formula, space group, functional, E_f [eV atom⁻¹]
Ba4Ga3Ge, Pmm2, r2SCAN, -0.52